Ti_Hf in the TiN(001)–m-HfO₂(010)–TiN(001) capacitor stack with 3.7 surplus O per nm², 10.6 Å from the electrode's outer plane at interface 2, in the monoclinic HfO2, at a site bonded to 7 O, 9.4×10¹³ per cm² by r2SCAN meta-GGA (remark: one site in one model; not checked against measurements) -> formation energy at the electrode's Fermi level (against hcp Ti and hcp Hf) 1.79 eV